DFT results

Sc4AsP3 [No. 221] by DFT (LDA) → energy relative to the composition-weighted average of ScAs and ScP in their Fm-3m forms 8.222 meV/atom